crystal  space group  case  theory  isotropic average of the electron mobility at T = 300 K [cm²/Vs]  μ_e along the stress axis at 300 K [cm²/Vs]  electron mobility μ_e at 300 K averaged over directions normal to the stress axis [cm²/Vs]
Mg3BN3  P4/mmm, #123  +2% uniaxial strain along [001]  PBEsol on HSE06 bands + spin-orbit coupling  166.8  106.7  196.9